{"formula": "monoclinic Cu2Ni2MnF10", "sg": "P21/c", "case": "transition: Néel", "xc": "r2SCAN disordered spins", "mean-field estimate of T_N from the spin-disordered state [K]": 210}